YBi2O4F (P4/mmm, No. 123) by DFT (PBEsol) (remark: without LO-TO splitting) → highest Γ-point phonon frequency 548 cm-1
TiTaNb2N4 (titanium tantalum niobium nitride) (P4mm, No. 99) by DFT (PBEsol) → incompressibility 329 GPa
MgPbSnSe3 (magnesium lead tin selenide) (P3m1, No. 156) by PET-OMAD-S (machine-learned potential) → Hill-averaged shear modulus GH 25.23 GPa, E_VRH 65.29 GPa, c11 80.34 GPa, c12 31.20 GPa, c13 43.28 GPa, c33 80.36 GPa
BeZn2S3 (beryllium zinc sulfide) (P3m1, No. 156), (10-10) in-plane biaxial strain of +3% by DFT (PBEsol) → volume per atom 18.2 Å³ per atom